Calculated properties

a free-standing (001) film of 6 cation layers cut from polar orthorhombic (Pca21) HfO2, polar axis c, with 2 H2O taken up on each face per 26 Å² cell, faces named by its polarization as cut
functional: r²SCAN on r²SCAN+rVV10 geometries
remark: not checked against measurements; the film left that phase as it relaxed, and what it became depends on the search; sensitive to the arrangement of H
vacuum level at the polarization's positive face minus that at its negative face: -0.45 eV